crystal & symmetry & functional & volume [Å³ per atom] \\
\hline
NaLi₂Y₂Zr₄N₈ & No. 156 & DFT (PBEsol) & 12.2 \\